First-principles data

YNbO<sub>4</sub> [Cmmm, no. 65] was studied in LDA, where its m<sub>h</sub>* (harmonic average over directions) equals 2.306 m_e.
Within PBEsol, HfSiC<sub>2</sub> [P3m1, no. 156] is found to have a m<sub>h</sub>* (harmonic average over directions) of 0.772 m_e.
Within r2SCAN, H<sub>2</sub>CdGeO<sub>4</sub> [Pm, no. 6] is found to have a m<sub>h</sub>* (harmonic average over directions) of 1.553 m_e.
Within PET-OMAD-S (machine-learned potential), GaAl2As2Sb [P3m1] is found to have a lowest optical phonon frequency at Γ (imaginary shown as negative) of 50.22 cm-1.
Within SevenNet-0+D3(BJ) (machine-learned potential), NaMgAs [P4/nmm, no. 129] is found to have a lowest optical phonon frequency at Γ (imaginary shown as negative) of 95.90 cm-1.
Within PBE, Sc<sub>2</sub>InN<sub>3</sub> [C2/m, no. 12] (C2/m configuration, 44% heteroatomic pairs) is found to have a lattice constant a of 16.78 angstrom, a b-axis length of 3.253 angstrom, a unit-cell edge length c of 5.596 angstrom, a calculated density of 5.672 g/cc, an average nearest-neighbor distance of 2.257 angstrom and a β angle of the conventional unit cell of 108.9 deg.
Within PBE+D3(BJ), CdMgTe2 [P3m1] (+1.6% biaxial strain in the (0001) plane, other dimensions held) is found to have a m<sub>h</sub>* (harmonic average over directions) of 0.368 m_e, an energy difference ΔE with respect to the unstrained lattice of 4.252 meV/atom and a half-trace of the in-plane stress tensor (compression negative) of 1.341 GPa.
WMo2GeSi5 [Cm] was studied in revTPSS, where its electronic density of states near the Fermi level (within about 0.2 eV) equals 0.089 states/eV per atom.